TiZnIn2 [P4/mmm], Ga substituting for Zn, 1 in 8
functional: hybrid DFT (HSE06)
electronic density of states near the Fermi level (within about 0.4 eV): 0.300 states/eV per atom

ditungsten nitride (W$_2$N) [No. 194], O substitutional on N (ON), 1-in-8 replacement
functional: hybrid DFT (HSE06)
electronic density of states near the Fermi level (within about 0.4 eV): 0.425 states/eV per atom

TiV$_2$Ru [No. 216], neutral vanadium antisite on the Ru site, simulation box of 32 atoms
functional: LAK
electronic density of states near the Fermi level (within about 0.4 eV): 1.167 states/eV per atom

PdCo2NiGe2 [P3m1], Fe substituting for Ni, 1 in 6
functional: hybrid DFT (HSE06)
electronic density of states near the Fermi level (within about 0.4 eV): 0.229 states/eV per atom
spin polarization ratio near the Fermi energy: -10.14 %
maximum site-projected spin moment: 2.458 μ_B